DFT results

Pd4Ru in I4/m; r2SCAN meta-GGA; log moment slope with log volume 2.72; hydrostatic bulk modulus 181 GPa